First-principles data

monoclinic CaTlInBr2Cl2 (space group Cm, No. 8) was studied in LDA (remark: doubtful: it includes the strain energy of another functional's geometry), where its E_mix (ref. CaTlInBr4 and CaTlInCl4, both Cm) equals 3.229 meV/atom.